α-Al2O3 (R-3c), Ca on Al's site next to Ge on Al's site, charge -1, spin 1/2, about C3 symmetry, nucleus: Al with 6 O at 1.85 to 2.00 Å, 3.54 Å from the atom with the most spin, mean of 3 alike by PBEsol on HSE06 geometries (remark: this charge is never the stable one) → ²⁷Al CQ -3.74 MHz, net unpaired spin inside the atomic Voronoi polyhedron 0.002 electrons
CH3CH2OH adsorbed on Ru(0001) precovered with 2.9 tmm per nm², 1.02 nm² cell, tmm: trimethylenemethane by rev-vdW-DF2 → net Bader charge of the adsorbate -0.01 e, adsorption-induced work function change -0.46 eV, highest harmonic vibrational frequency of the adsorbate 3655 cm^-1
gas-phase oxidative-addition pathway from IrH(PF₃)₃ + N₂H₄ to IrH(NH₂)₂(PF₃)₃ by ωB97M-V//ωB97X-D3(BJ) (remark: this method missed its lab check on transition metals' reaction enthalpies; a species has a lower, rearranged form; strong spin-orbit coupling is left out; a species is a high-lying triplet, not what would really form) → reaction enthalpy ΔHr (298 K) 99.3 kJ mol⁻¹, reaction Gibbs free energy (T = 100 °C, p = 1 bar) 149.9 kJ mol⁻¹, reaction Gibbs free energy (T = 200 °C, p = 1 bar) 164.4 kJ mol⁻¹, reaction Gibbs free energy (T = 300 °C, p = 1 bar) 178.7 kJ mol⁻¹, reaction Gibbs free energy (T = 400 °C, p = 1 bar) 192.8 kJ mol⁻¹
C (P63/mmc), cleavage on the (11-20) plane, graphitic structure, cut between atomic planes 1.23 Å apart by rev-vdW-DF2 on rescaled r2SCAN+rVV10 geometries (remark: not checked against measurements; may depend on the slab's thickness; the clean faces are a reconstruction, which may need heat to form) → relaxed work of separation W_sep in the 1×1 surface cell (both surfaces combined) 6.62 J m⁻²
gas-phase ion-pair formation e⁻ + SiCl(NMe2)2 → SiCl(NMe2)⁻ + NMe2⁺ (rearranged) + e⁻ by ωB97M-V//ωB97X-D3(BJ) (remark: not checked against measurements) → thermodynamic threshold (T = 0 K) 7.41 eV
isolated Bi adatom at the B-type step (triangular microfacet) on Al(111) by PBEsol (remark: the same calculation in r2SCAN+rVV10 missed its lab check on barriers) → hop barrier on the terrace at the top of the step 0.154 eV, Ea for hopping along the step foot 0.565 eV, barrier for adatom descent by rolling over the step edge, from the upper-edge site 0.394 eV, step-edge (Ehrlich–Schwoebel) barrier for interlayer hopping, descent saddle minus terrace saddle 0.101 eV
a shorted capacitor of wurtzite Al0.67Sc0.33N (0001) on Ti-ended TiN(111) and under W(110), 8 cation planes thick, ordered alloy with zigzag chains of the rarer cation, rock-salt TiN and bcc W strained to fit the film, abrupt single-domain model by PBEsol on r2SCAN+rVV10 geometries (remark: not checked against measurements; the bottom electrode is strained by up to 5.6%; such voltages were far off in lab checks, mostly with the wrong sign) → built-in voltage (ΦBn,top − ΦBn,bottom)/q at D = 0 0.01 V
4H-silicon carbide, substitutional beryllium impurity at the silicon site, 4H structure, charge state -2, at the silicon site coordinated by 4 carbon atoms at 1.89 to 1.90 Å by r2SCAN (remark: such values missed their lab check) → C 1s ΔBE (initial state, defective minus perfect crystal, 4-atom average at 1.9 Å from the defect center) -1.74 eV
atomic hydrogen adsorbed on the Si-terminated (111) surface of NiSi₂ with 6.9 preadsorbed iodine atoms per nm², supercell area of 1.15 nm² by rev-vdW-DF2 (remark: this method missed its lab check on clean surfaces) → E_f [reference species: H₂(g)] -0.26 eV, weakening of adsorption relative to the clean surface (positive if weaker) 0.03 eV
amorphous In-Ga oxide (In:Ga = 1:2), O atom (bonded to 3 Ga; 2.59 Å from the defect) at interstitial H (charge -1; as a hydroxyl; nearest metals Ga at 2.4 Å, Ga at 2.5 Å, Ga at 2.6 Å, Ga at 2.6 Å and In at 2.8 Å) by r2SCAN (remark: not checked against measurements; a learned potential made the glass; metals trap two of the electrons, and in HSE06 such forms are almost never as stable as charge +1; includes a lasting rearrangement of the glass; without the cell's charged background, about 0.2 eV higher per unit of positive charge; with the core hole its sign may differ) → O 1s XPS binding energy shift (initial-state approximation) referenced to the mean of all O sites in the defect-free film 0.07 eV, initial-state ΔBE(O 1s) vs. the same atom without the defect 0.03 eV
substitutional Mn on Ti sites at the (131) twin boundary of C54-TiSi₂, ground-state site, one solute per 0.73 nm², lattice constants a < b < c by r2SCAN → nearest Si neighbour distance from the Mn solute 2.43 Å, nearest Ti neighbour distance from the Mn solute 3.04 Å, Bader charge on the Mn solute atom 0.22 e, magnetic moment of the Mn solute (Hirshfeld) 2.13 μB, Voronoi volume of the Mn solute 13.0 Å³
WO₂Cl₂* → WO₂Cl* + Cl* on H-precovered, Si-terminated tetragonal WSi₂(112) (7.2 H/nm²), supercell area of 1.24 nm² by harmonic transition-state theory on r2SCAN+rVV10//rev-vdW-DF2 (remark: the same calculation in rev-vdW-DF2 missed its lab check on clean surfaces' barriers; the layer rearranges into a higher form than its reference, and a lower one may exist; the saddle has no imaginary mode on a rigid slab; may be too fast, as any rise to the separated fragments isn't counted) → lg(k_fwd/s⁻¹) at 200 °C 4.3, lg(k_fwd/s⁻¹) at 300 °C 5.9, lg(k_fwd/s⁻¹) at 400 °C 6.9
a 4-atom Mn cluster on monolayer 1T-HfS2, lowest heaped or upright form by r2SCAN+rVV10 (remark: its magnetic state differs between methods) → smallest Mn-Mn separation within the cluster 2.72 Å, d_min to surface S 2.42 Å, cluster charge by Bader (QTAIM) partitioning 2.44 e, cluster net spin magnetic moment from Hirshfeld analysis 9.6 μB, cluster–support adhesion energy, E_adh (gas-phase cluster fixed in the adsorbed geometry as reference, positive for binding) 5.61 eV
Al₀.₂₅Ga₀.₇₅N with SiO₂ films on its polar faces, Ga dangling bond (backed by three N) (charge -1; 0.2 Å into the Al0.25Ga0.75N from the interface at the metal face (0001) of Al0.25Ga0.75N; nearest its centre are Ga at 0.0 Å, N at 2.2 Å and N at 2.2 Å) in a stack by PBEsol on HSE06 geometries (remark: atoms' shifts narrowly missed their lab check; one small model of the interface) → defect-induced Ga 2p core-level binding-energy shift without final-state effects, for an individual atom 3.5 Å from the defect centre -0.54 eV, defect-induced Ga 2p core-level binding-energy shift without final-state effects, for an individual atom 3.6 Å from the defect centre -0.49 eV
interstitially incorporated Nb in amorphous Si₃N₄, defect charge +2, EF at mid-gap, mean over cells (lowest-energy site in each) by r2SCAN (remark: not checked against measurements; a learned potential made the glass; the guest binds to a flaw of the glass in some cells) → solution energy relative to bulk Nb 1.77 eV, solution energy relative to a free Nb atom -4.65 eV
O₂Si≡Si• centre near the SiO₂/Si(110) interface, 1.4 Å into the amorphous SiO2 from interface 1, total charge 0, reaction: among the atoms of Si• + H2S, a step that breaks S-H and forms Si-H by LC-ωPBE (remark: one path at one site in one model; the reactants have a lower arrangement; the products have a lower arrangement; not checked against measurements) → reaction energy ΔEr (EFS − EIS) -0.25 eV
α-quartz SiO2(10-10) with 7.6 vicinal silanols per nm², etch step (*O)3Si(OH) + HCl(g) → (*O)2SiCl(OH) + *OH (HCl breaking the Si-O back bond), 1.31 nm² cell by r2SCAN+rVV10 → length of the newly formed Si–Cl bond in the product 2.05 Å, length of the newly formed O–H bond in the product 0.97 Å
TS for inward diffusion of N at Mo(100), θ_N = 1.3 atoms/nm², between the lowest surface minimum and the lowest subsurface minimum at depth ≤ 2.15 Å by rev-vdW-DF2 → signed vertical distance of N above the clean slab's top atoms -2.14 Å, nearest-neighbor N–Mo distance 1.95 Å, Bader effective charge of N -1.33 e
gas-phase dissociation NbCl5(py)⁺ → NbCl4(py)⁺ + Cl, py: pyridine by ωB97M-V//ωB97X-D3(BJ) (remark: not checked against measurements) → D(0 K) 0.63 eV
pristine rutile TiO₂(110), C atom (in C6H18HfN3; bonded to 3 H and N; one of 6 alike) of reacted Hf(NMe2)4 (split into C6H18HfN3 (on O and Ti) and C2H6N (on Ti)), 0.87 nm⁻² coverage by HSE06 ΔSCF on r2SCAN+rVV10 geometries (remark: not checked against measurements; other products may be lower) → core-level C 1s binding-energy shift relative to C bonded to 3 H and N in gaseous Hf(NMe2)4, a mean over 8 such atoms 0.18 eV
an extra Mo atom in hydrogenated amorphous silicon carbonitride (SiCN:H) with 21% H, charge 0, mean over cells' lowest sites by r2SCAN (remark: the glass is a bond-switching model; the guest binds to a flaw of the glass in some cells) → QB(Mo) 0.91 e, net spin magnetization 1 μB
bare Pt(111), N atom (in C6H18N3Ti; bonded to 2 C and Ti, and to Pt of the surface; one of 2 alike) of the adsorbed product of the step Ti(NMe2)4 → Ti(NMe2)3* + NMe2*, coverage 0.94 per nm² by r2SCAN+rVV10 (remark: the program warned about the relaxation's electronic state; the product may have lower forms) → d_N-C 1.47 Å, d_N-Ti 2.04 Å, r(N_ads–Pt_surf) 2.16 Å, Δz above the uppermost heavy atom of the adsorbate-free surface 2.4 Å
amorphous multicomponent oxide with In, Ga and Zn cations in a mole ratio of 2:1:1, O atom (neighbours Ga at 1.88 Å (which has 4 O), Ga at 2.01 Å (4 O), Zn at 2.07 Å (4 O), In at 2.24 Å (5 O); 2.52 Å from the defect) at an O vacancy (charge +2; the missing O was bonded to 2 Ga and 1 Zn; nearest metals Ga at 1.8 Å, Zn at 1.9 Å, Ga at 2.7 Å, Ga at 2.7 Å and Ga at 3.4 Å) by LAK with a full core hole on r2SCAN geometries (remark: such values missed their lab check; a learned potential made the glass) → ΔE_onset (O K-edge XAS, relative to the same atom without the defect) 0.48 eV, O K-edge absorption centroid shift relative to the same atom without the defect -0.44 eV
monoclinic gallium oxide, complex of a missing oxygen atom and a substitutional sulfur impurity at the oxygen site, lowest-energy configuration for each charge state by r2SCAN (remark: its two charges lie on unlike sites or axes; not checked against measurements) → trap level Et − Ev (2+/0) 2.05 eV, pressure coefficient of ε(+2/0) − EV -26 meV/GPa, d[EC − ε(+2/0)]/dP 71 meV/GPa